Calculated properties

Q: What does r2SCAN meta-GGA give for the trigonal Be8MgC3N2(0001) surface (P-3m1, trigonal)?
A: The surface energy is 1.5 J/m².